DFT results

Formula & Space group & Functional & Remark & Result \\
\hline
tetragonal Cr-Mn-Ru compound Cr2MnRu & P4mm & DFT (r2SCAN) & - & mean interband ε2 from 800 to 2500 nm 35 \\
rhombohedral calcium palladium antimonide Ca2Pd3Sb & R-3m & DFT (r2SCAN) & - & interband ε2 (3 eV) 6.2; interband ε2 (5 eV) 6.4 \\
CsCeMnSe3 & Cmcm & r²SCAN+rVV10 & - & net magnetic moment 0.00 μB/atom \\
orthorhombic Co-Rh-Ga compound CoRh6Ga5 & Immm & DFT (r2SCAN) & - & states at the Fermi level per eV per atom of its element (Co 3d) 0.30; states at the Fermi level per eV per atom of its element (Rh 4d) 0.22; states at the Fermi level per eV per atom of its element (Ga 4s) 0.012; states at the Fermi level per eV per atom of its element (Ga 4p) 0.083 \\
Ca2Pt2Al3 & C2/m & DFT (r2SCAN) & metallic, and in good metals electrons carry most of the heat & bulk over shear modulus 1.69; longitudinal sound speed 4.73 km/s; transverse sound speed 2.72 km/s; mean sound speed 3.02 km/s; Debye temperature 330 K; minimum lattice thermal conductivity 0.76 W/(m K) \\
orthorhombic Ca-Mg-Au compound CaMgAu6 & Pmm2 & DFT (r2SCAN) & - & calculated band gap 0.00 eV \\
K2NiSe2 & Immm & r²SCAN+rVV10 & - & electrons per atom (filled shells, K 3p) 6.0; band centre from the valence band top (filled shells, K 3p) -14.42 eV; electrons per atom (filled shells, Ni 3d) 8.8; band centre from the valence band top (filled shells, Ni 3d) -1.20 eV; electrons per atom (filled shells, Se 4p) 5.0; band centre from the valence band top (filled shells, Se 4p) -2.74 eV \\
rhombohedral Sr-Ni-Zn-Ga compound Sr2NiZn6Ga & R-3m & DFT (r2SCAN) & - & nearest neighbours (Ni–Zn) 2.32 Å; nearest neighbours (Zn–Ga) 2.55 Å; nearest neighbours (Sr–Zn) 3.33 Å \\